Calculated properties

Compound & Case & Method & Remark & Result \\
\hline
Ge (Fd-3m) with B on 0.463% of the Ge sites (2.0×10²⁰ cm⁻³) & periodic array of neutral dopants, at the undoped r2SCAN lattice, no spin-orbit coupling, conduction band edge taken at L & LAK on r²SCAN geometries & the same calculation in HSE06 missed its lab check & absorption-edge blueshift 0.269 eV; hole optical effective mass 0.269 m₀; plasma energy E$_p$ without background dielectric screening 1.02 eV \\
crystalline germanium (Fd-3m) doped to 1.4×10²¹ cm⁻³ with substitutional thallium (3.12 atomic percent) & regularly spaced neutral dopants, constrained to the pristine r2SCAN cell, no SO coupling, CBM assigned to the L point & r2SCAN & the same calculation in HSE06 missed its lab check & optical gap widening in a charged cell of the undoped host with as many holes and a uniform negative background 0.935 eV; m*$_h$,opt of the undoped host at matched carrier density with jellium compensation 0.318 m₀; unscreened plasma energy of the undoped host at the same hole concentration with a jellium background 2.43 eV \\
Ge:B (Fd-3m, 3.12 at.% substitutional, N_B = 1.4×10²¹ cm⁻³) & periodic dopants in charge state q = 0, undoped lattice parameters from r2SCAN, w/o SOC, CB edge taken as E$_c$(L) & TASK on r²SCAN geometries & the same calculation in HSE06 missed its lab check & band-filling shift of the absorption edge for as many holes in the rigid bands of the dopant-free host 0.974 eV; optical effective mass m*$_{opt}$ (undoped host, rigid bands, same hole concentration) 0.297 m₀; unscreened plasma frequency ħω_p (rigid-band model of the undoped host, same hole density) 2.52 eV \\
Ge:In (Fd-3m, 3.12 at.% substitutional, N_In = 1.4×10²¹ cm⁻³) & periodic dopants in charge state q = 0, undoped lattice parameters from r2SCAN, w/o SOC, CB edge taken as E$_c$(L) & LAK on r²SCAN geometries & the same calculation in HSE06 missed its lab check & absorption-edge blueshift 0.720 eV; hole optical effective mass 0.329 m₀; plasma energy E$_p$ without background dielectric screening 2.39 eV \\